Calculated properties

Calculations on the (001) surface of Sr2CuO3 (Immm) (19.1 Å film) with DFT (PBE) yield a γ<sub>surf</sub> of 0.58 J/m^2.